DFT results

AlGa3P3As (Pmm2, #25), neutral V_{As} center, 32-atom cell, from the pure elements; SCAN (remark: doubtful: it includes the strain energy of another functional's geometry); formation enthalpy: 3.7 eV
TlCaSbCl6 (P312, #149), neutral Kr_{i} center, 27-atom cell, from the pure elements; GGA-PBEsol; formation enthalpy: 0.8 eV
In3GaSe2S2 (Pm), neutral In-on-Ga antisite (next to 1 In and 3 S), 32-atom cell, from the pure elements; PET-OMAD-S+D3(BJ) (machine-learned potential); formation enthalpy: 0.1 eV
GaZn3Ag12 (P4/mmm, #123), neutral V_{Ag} center (site 3 of 5), 32-atom cell, from the pure elements; PET-OMat-S (machine-learned potential); formation enthalpy: 0.6 eV
B33 PtHf, neutral V_{Pt} center, 24-atom cell, Hf-rich; MACE-MPA-0 (machine-learned potential); formation enthalpy: 1.0 eV
Y4PtGa3 (Cm), neutral Pt-on-Y antisite (next to 5 Ga and 2 Pt), 32-atom cell, from the pure elements; r2SCAN meta-GGA; formation enthalpy: 0.9 eV
Hf2RuRh (Fm-3m), neutral Ru vacancy, 32-atom cell, from the pure elements; GGA-PBEsol; formation enthalpy: 1.9 eV
Mo3Ta4 (R-3m, #166), neutral Ta_{Mo} center (next to 1 Mo and 7 Ta), 28-atom cell, Mo-rich; PET-MAD-S 1.6 (machine-learned potential); formation enthalpy: 0.7 eV
Al5NP4 (I-4, #82), neutral V_{P} center, 30-atom cell, from the pure elements; PBEsol+D3(BJ) (remark: doubtful: it includes the strain energy of another functional's geometry); formation enthalpy: 3.8 eV
Ga6Ni4Y (P-6m2, #187), neutral Ni_{Ga} center (12-fold site), 33-atom cell, from the pure elements; MACE-MPA-0 (machine-learned potential); formation enthalpy: 0.7 eV
YScAgCu (P4mm), neutral Ag-on-Y antisite, 32-atom cell, from the pure elements; DFT-LDA (remark: doubtful: it includes the strain energy of another functional's geometry); formation enthalpy: 1.0 eV
NbTa7C4 (P3m1, #156), neutral Nb_{i} center, 48-atom cell, from the pure elements; GGA-PBEsol; formation enthalpy: 7.9 eV
Ag2LaSrGe2 (P-3m1, #164), neutral V_{Ag} center, 24-atom cell, from the pure elements; PET-OMat-S (machine-learned potential); formation enthalpy: 1.1 eV
Sr4NaB3N6 (Im-3m, #229), neutral Sr_{i} center, 28-atom cell, from the pure elements; SCAN+rVV10 (remark: doubtful: it includes the strain energy of another functional's geometry); formation enthalpy: 5.9 eV
SbP5 (Cm, #8), neutral V_{P} center (site 4 of 5), 60-atom cell, Sb-rich; HSE06+D3(BJ) (remark: doubtful: it includes the strain energy of another functional's geometry); formation enthalpy: 2.0 eV
Fr2AsP2 (Fmmm, #69), neutral V_{Fr} center (8-fold site), 30-atom cell, from the pure elements; GGA-PBEsol; formation enthalpy: 1.7 eV